First-principles data

intermetallic Sc2ZrCo3 in P4/mmm / LDA (remark: doubtful; without LO-TO splitting) / highest zone-center phonon frequency: 298 cm⁻¹
RhSnTe in P21/c, at 0.5 GPa / HSE06 / calculated smallest direct gap: 0.696 eV
Al2AsGa2P3 in P3m1 / TASK / median energy of the optical transitions: 5.801 eV
intermetallic Pd3Au2Al in Cmmm / r2SCAN / lattice constant a: 4.169 Å / lattice constant b: 12.48 Å / lattice constant c: 7.174 Å / density: 13.17 g/cm³ / mean distance to the nearest neighbour: 2.669 Å / shortest distance from Pd to its first shell of neighbours: 2.614 Å
C5H10N2NiO8 in P-1, P = 2 GPa / HSE06 / net magnetic moment: 0.08 μB per atom
CaPb2SeTe2 in Immm / GLLB-SC / hole mass (harmonic mean over directions): 0.215 m_e
SeO2 in P212121, +3.6% shear strain between [100] and [001] / r2SCAN+D3(BJ) / mean electron effective mass: 1.32 electron masses
In3BAs4 in Imm2 / r2SCAN / formation energy: 0.11 eV per atom
HfNi2Sb (hafnium nickel antimonide) in Fm-3m / PBEsol / density of states within about 0.2 eV of the Fermi level: 0.350 states/eV per atom / mean Fermi velocity: 6.416 10⁵ m/s
S4Se2SnV2 in P3m1 / rev-vdW-DF2 / calculated band gap: 0.00 eV
Br14C20N4 in P-1, P = 3 GPa / LDA / volume: 15.8 Å³ per atom
NiGe (nickel germanide) in F-43m / r2SCAN / density: 5.986 g/cm³ / mean distance to the nearest neighbour: 2.279 Å / lattice constant a: 5.262 Å / shortest distance from Ni to another atom: 2.279 Å
In2Ti2O7 (indium titanium oxide) in C2/m / HSE06 / calculated band gap: 4.88 eV
BiTaO4 (bismuth tantalum oxide) in I4_1/amd / AM05 / formation energy: -2.04 eV per atom
zinc-blende CdTe in F-43m, +4.5% shear strain between [001] and [110] / PBEsol / energy relative to the unstrained cell: 4.287 meV/atom / shear stress: 0.891 GPa
intermetallic Sr2PtAl in R3m, -1.2% (0001) biaxial strain / r2SCAN / strain normal to the (0001) plane: 0.905 %
ZnCdHg3S2Te3 in Pm, -1% biaxial strain in the (001) plane / SOGGA / calculated band gap: 0.00 eV
AsPSb2Si2Zn2 in C2 / HSE06 / calculated band gap: 1.10 eV
zircon-type O4ScV, +3% (110) biaxial strain, out-of-plane dimension fixed / r2SCAN / mean in-plane stress, positive in tension: 9.789 GPa
intermetallic Nb7Mo in I4/mmm / PET-OMat-S (machine-learned potential) / elastic constant C11: 193.7 GPa / elastic constant C12: 196.2 GPa / elastic constant C13: 149.3 GPa / elastic constant C33: 236.7 GPa / elastic constant C44: -0.96 GPa
intermetallic Ru3CoNiGa5 in P4mm, P = 8 GPa / HSEsol / calculated band gap: 0.00 eV
AuGe4 (gold germanide) in P3_121 / r2SCAN / density of states within about 0.4 eV of the Fermi level: 0.426 states/eV per atom
intermetallic Ni3Co7 in C2/m / SOGGA11 / density of states within about 0.2 eV of the Fermi level: 1.142 states/eV per atom / spin polarisation near the Fermi level: -69.26 % / largest spin moment on one atom: 1.614 μB
Rb5RhTeO2 in P4/mmm / BEEF-vdW / volume: 36.2 Å³ per atom